Computed values

| Formula | Symmetry | Case | Functional | Remark | Uniaxial stress, positive in tension [GPa] |
|---|---|---|---|---|---|
| MgCd3O4 | P3m1 | +1% uniaxial strain along [0001], other dimensions held | DFT-PBE | - | 1.475 |
| SbSI | P21/m | -0.5% uniaxial strain along [100] | PET-MAD-S 1.6+D3(BJ) (machine-learned potential) | - | -0.072 |
| Na2LaNdO4 | No. 119 | under uniaxial strain of +1% in the [110] direction | DFT-PBEsol | doubtful: the cell may not be fully relaxed | 1.110 |
| V2Co3Cu3 | No. 12 | under uniaxial strain of -1.5% in the [001] direction | DFT-PBEsol | doubtful | -2.219 |
| AgFeO2 | Cmcm | +3% uniaxial strain along [100], other dimensions held | DFT-PBE | doubtful | 4.902 |
| CuAu-ordered Ga0.5Al0.5N | No. 115 | under uniaxial strain of +3% in the [001] direction | DFT (LDA) | doubtful | 5.797 |
| α-CsSnI3 | Pm-3m | -2% uniaxial strain along [001] | DFT-PBEsol | - | -0.845 |
| hexagonal ZnTe | No. 186 | under uniaxial strain of -3% in the [0001] direction | DFT-PBEsol | doubtful | -2.814 |
| ordered PbS0.25Se0.75 | No. 123 | uniaxial [001] strain of -4.5%, laterally clamped | DFT-PBEsol | - | -8.091 |
| ordered Ge1.5Si1.5N4 | No. 174 | uniaxial [1-100] strain of +3%, laterally clamped | DFT-PBEsol | - | 10.05 |
| CuS | No. 131 | under uniaxial strain of -0.8% in the [100] direction | DFT-PBEsol | doubtful | -0.865 |
| PdAuSn4Sb4 | No. 21 | under uniaxial strain of +2.4% in the [010] direction | DFT-PBEsol | - | 1.624 |
| L12 AuCu3 | - | under uniaxial strain of +3% in the [001] direction | DFT (LDA) | doubtful | 3.479 |
| ordered Sn0.1Si0.4Ge0.5 | No. 8 | uniaxial [001] strain of +4.5%, laterally clamped | DFT-PBE | - | 5.946 |
| ordered Sn0.25Si0.75 | No. 51 | under uniaxial strain of +1.5% in the [010] direction | DFT-PBE | - | 1.407 |
| ordered Sn0.25Ge0.25Si0.5O2 | No. 5 | under uniaxial strain of -0.8% in the [100] direction | rigid-ion Morse (force field) | - | -0.186 |
| Ge2Si | No. 31 | uniaxial [001] strain of -4.5%, laterally clamped | DFT (LDA) | - | -6.215 |
| MnGe4Se2Te3 | No. 107 | uniaxial [001] strain of +2%, laterally clamped | DFT-PBE | - | 1.167 |
| CaZn2Cu3 | No. 65 | under uniaxial strain of +3% in the [100] direction | DFT-r2SCAN | - | 2.400 |
| ordered Ba0.5Sr0.5HfO3 | No. 25 | under uniaxial strain of +3.6% in the [001] direction | DFT-PBE | - | 6.928 |
| Ag3Cu9Sn4 | No. 6 | under uniaxial strain of +3% in the [001] direction | RPBE | - | 1.731 |
| Ge3N4 | No. 159 | under uniaxial strain of +2% in the [0001] direction | DFT-PBE | - | 5.129 |
| ordered Mg0.375Cd0.625 | No. 156 | under uniaxial strain of -3% in the [1-100] direction | DFT-PBEsol | - | -1.183 |
| Li2PbSn | P4/mmm | -3% uniaxial strain along [110] | DFT-PBE | - | -1.311 |